Calculated properties

Task: estimate the BLYP result for indium incorporated on the magnesium sublattice in Au₂YMg in Fm3̄m, No. 225 (1 in 8).
Answer: density of states within about 0.4 eV of the Fermi level 0.528 states/eV per atom

Task: estimate the PBEsol result for silver incorporated on the platinum sublattice (next to 8 Pt and 4 V) in Pt₆CrV in P4/mmm, No. 123 (1 in 24).
Answer: density of states within about 0.4 eV of the Fermi level 0.955 states/eV per atom, spin polarisation near the Fermi level 59.11 %, net spin moment of the cell 15.82 μB and largest spin moment on one atom 2.979 μB